| Crystal | Symmetry | Case | Theory | Remark | Result | observed |
|---|---|---|---|---|---|---|
| trigonal Sn₃Ge₄C | P3m1, #156 | neutral missing C atom, 32-atom supercell, referenced to the pure elements | DFT (LDA) | doubtful: it includes the strain energy of another functional's geometry | E_form -2.44 eV | - |
| NbW2Ge2Si4 | Fmm2 | Mn substituting for Nb, 1 in 4 | DFT-PBEsol | - | DOS within ~0.4 eV of EF 0.249 states/eV per atom | - |
| trigonal Ti₃Nb₃Ge₂Si | P31m, #157 | neutral Nb on the Ti site, 27-atom supercell, referenced to the pure elements | PET-MAD-S 1.6 (machine-learned potential) | - | E_form 0.51 eV | - |
| tetragonal Y₂TaPd₉ | P4/mmm, #123 | neutral missing Y atom, 24-atom supercell | DFT-r2SCAN | - | average outward displacement of the defect's nearest neighbors -0.046 angstrom; largest atomic shift in the host crystal 0.128 angstrom | - |
| trigonal GaPbIO₆ | P312, #149 | (112̄0) surface, film thickness 10.3 Å | optPBE-vdW | doubtful: it includes the strain energy of another functional's geometry | surface formation energy 1.05 J m-2 | - |
| orthorhombic InAl₇As₈ | Pmm2, #25 | neutral missing As atom (site 2 of 6), 32-atom supercell | DFT (LDA) | - | maximum atom-resolved spin moment 0.173 μB | - |
| Ba4PdSeI2 | P2/m | neutral Se-on-I antisite (site 1 of 2), 32-atom cell | r2SCAN+SOC | - | DOS within ~0.4 eV of EF 0.640 states/eV per atom | - |
| Ca3CuN2O | P4/mmm | (110) surface, 12.3 Å film | DFT-r2SCAN | - | surface formation energy 0.74 J m-2 | - |
| RbFeO6I | P312 | (11-20) surface, 10.1 Å film | rMS-RPBEl | doubtful: it includes the strain energy of another functional's geometry | surface formation energy 0.57 J m-2 | - |
| monoclinic SbS₂ | C2/m, #12 | two-dimensional structure, number of layers: 2 | HSE06+D3 | - | computed minimum vertical band gap 2.562 eV | - |
| triclinic Co₂Pd₃Pt₅Cu₆ | P1, #1 | - | DFT-r2SCAN | - | net magnetic moment μ 0.32 μB per atom | - |
| orthorhombic MnTe₂ (manganese ditelluride) | Cmcm, #63 | Cr substitutional on Mn, 1 in every 8 substituted | optB88-vdW | - | DOS within ~0.4 eV of EF 0.379 states/eV per atom; spin polarization P close to the Fermi level -7.86 %; M_tot per cell 0.704 μB; maximum atom-resolved spin moment 3.191 μB | - |
| tetragonal ScPtAg | P4/nmm, #129 | (001) surface, film thickness 8.7 Å | DFT-HSE06 | - | computed E_gap 0.00 eV | - |
| tetragonal ZrTi₂Nb₂N₅ | I4mm, #107 | (110) surface, film thickness 6.5 Å | HSEsol | doubtful | DOS within ~0.2 eV of EF 0.302 states/eV per atom | - |
| tetragonal Mg₂CuAlSe₄ | I4̄2m, #121 | Na substitutional on Mg, 1 in every 8 substituted | DFT-HSE06 | doubtful: it includes the strain energy of another functional's geometry | substitution energy E_sub 2.27 eV | - |
| cubic NbCo₄Cu | F4̄3m, #216 | Zn substitutional on Co, 1 in every 16 substituted | PBEsol+DMFT | - | largest lasting magnetic moment of any d shell in the paramagnetic regime 0.447 μB; largest instantaneous d-electron local moment 1.764 μB | - |
| Ba2Sr3Ca4 | C2/m | neutral Sr vacancy (next to 3 Ba, 7 Ca and 2 Sr), 36-atom cell | DFT-r2SCAN | - | average outward displacement of the defect's nearest neighbors -0.037 angstrom; largest atomic shift in the host crystal 0.267 angstrom | - |
| TaNi2Al | Fm-3m | (110) surface, 6.3 Å film | HSEsol+SOC | - | work function 4.49 eV | - |
| rhombohedral NaNiAsO₄ | R3̄, #148 | - | r2SCAN+rVV10 | - | maximum atom-resolved spin moment 1.686 μB | - |
| trigonal Mg₇In₂ | P3̄1m, #162 | - | DFT-HSE06 | doubtful: it includes the strain energy of another functional's geometry | formation energy -0.05 eV atom⁻¹ | - |
| monoclinic Ge₃Si₂ | C2/c, #15 | neutral Ge on the Si site (next to 4 Ge), 50-atom supercell | PBE0 | - | computed widest gap in the density of states around EF 1.778 eV; computed energy gap between occupied and unoccupied states 1.778 eV | Si0.4Ge0.6 (alloy, amorphous): optical gap 1.41 eV (film, hydrogenated alloy) |
| triclinic CoSi₃₁ | P1, #1 | middle one of the dopant pairs | DFT-PBEsol | doubtful: a label or description may not fit the structure that was computed | pair interaction energy E_int (negative values indicate attraction) 0.291 eV | - |
| orthorhombic Cu₂InSn | Pmmn, #59 | (100) surface, film thickness 6.1 Å | DFT-PBEsol | - | work function 4.24 eV | - |
| monoclinic Hf₂TiMoSi₂ | P2₁/m, #11 | - | DFT-PBEsol | - | Debye temperature derived from elastic moduli 422.4 K | - |
| monoclinic Sn₃Si₃N₈ | Pm, #6 | - | MS2 | doubtful | directionally averaged hole effective mass (harmonic mean) 2.099 m_0 | - |
| cubic AgS₂ | Pa3̄, #205 | (001) surface, film thickness 12.2 Å | vdW-DF-cx | - | DOS within ~0.2 eV of EF 0.507 states/eV per atom | - |
| triclinic Hf₃ZrSe₅Te₃ | P1, #1 | Nb substitutional on Hf (next to 4 Se and 2 Te), 1 in every 6 substituted | HISS | - | computed widest gap in the density of states around EF 0.235 eV; computed energy gap between occupied and unoccupied states 0.235 eV | - |
| orthorhombic Ca₂PF | Pmmn, #59 | (010) surface, film thickness 8.5 Å | HSE12s | - | CBM depth below vacuum 1.65 eV | - |
| tetragonal LaRhPdSbAs | P4/nmm, #129 | (100) surface, film thickness 8.9 Å | DFT-PBEsol | - | DOS within ~0.2 eV of EF 0.620 states/eV per atom | - |
| monoclinic InAlSe₂ | Cc, #9 | neutral missing Al atom, 32-atom supercell | DFT-PBEsol | - | average outward displacement of the defect's nearest neighbors -0.019 angstrom; largest atomic shift in the host crystal 1.200 angstrom | - |
| monoclinic Ti₃TaAl₄ | C2/m, #12 | Zn substitutional on Al (site 1 of 2), 1 in every 16 substituted | TM | - | substitution energy E_sub 0.46 eV | - |
| h-yttrium indium oxide | - | Pt substitutional on In, 1 in every 6 substituted | DFT (LDA) | - | M_tot per cell 1 μB; maximum atom-resolved spin moment 0.489 μB | - |